Computed values

At the r2SCAN level, an O atom (neighbours Ga at 1.77 Å (which has 4 O), Zn at 2.03 Å (4 O), In at 2.14 Å (5 O)) in reduced-density amorphous InGaZnO4 (ρ = 4.75 g cm⁻³) (defect-free, quenched sample 3) (remark: not checked against measurements; a learned potential made the glass) shows an O 1s BE shift (initial state only) vs. mean O BE of the defect-free film of -0.14 eV.